DFT results

According to r²SCAN, GeSc2Se2Te2 (space group No. 119) (-3.6% biaxial strain parallel to (001), zero out-of-plane strain) has a computed energy gap of 0.3 eV. According to GGA-PBEsol, GaAlAsP (space group No. 25) has a distance from phosphorus to the furthest atom in its first coordination sphere of 2.380 Å. According to PET-OMat-S+D3(BJ) (machine-learned potential), Cd4S3Se (space group R3m) (+2% biaxial strain in the (0001) plane) has a volume of 27 Å3/atom. According to vdW-DF-cx, HgZn5S6 (space group No. 156) (remark: doubtful: it includes the strain energy of another functional's geometry) has a heat of formation of -0.7 eV per atom. According to DFT-LDA, AlB3N4 (space group No. 25) (remark: doubtful: it includes the strain energy of another functional's geometry) has a heat of formation of -1.3 eV per atom. According to GGA-PBE, Al2InGaSe6 (space group No. 146) has a mass density of 5.220 g cm⁻³, a mean distance to the closest neighbouring atom of 2.575 Å, a lattice constant a of 6.628 Å, a c-axis length of 17.86 Å and an average distance from the Se site to its first coordination shell of 2.624 Å. At the PBE+U level, Mg2CoV2O8 (space group No. 64) shows a lattice constant a of 6.105 Å, a lattice parameter b of 11.60 Å and a c-axis length of 8.410 Å. At the PBE0@PBE level, CaZnO2 (space group No. 115) (under biaxial strain of +0.75% in the (001) plane) shows a computed energy gap of 3.4 eV. At the GGA-PBE level, Pt4Ni2Ge2Si (space group No. 38) shows an electronic density of states near the Fermi level (within about 0.2 eV) of 0.239 states/eV per atom. At the r²SCAN level, W3Mo5N8 (space group P-6m2) (-0.75% uniaxial strain along [0001]) shows an electronic density of states near the Fermi level (within about 0.4 eV) of 0.362 states/eV per atom, an E_strain of 1.242 meV atom⁻¹ and a uniaxial stress (+ tensile, − compressive) of -5.109 GPa. According to PBE+U, Cd2VPO7 (space group P21) has a lattice constant a of 4.844 Å, a lattice parameter b of 11.00 Å, a c-axis length of 5.762 Å and a conventional-cell β of 97.40 °. According to GGA-PBE, TaNbMo2P4 (space group No. 44) (under biaxial strain of -0.8% in the (100) plane) has an electronic density of states near the Fermi level (within about 0.2 eV) of 0.483 states/eV per atom, an E_strain of 2.559 meV atom⁻¹ and a mean in-plane normal stress in the tension-positive convention of -3.217 GPa.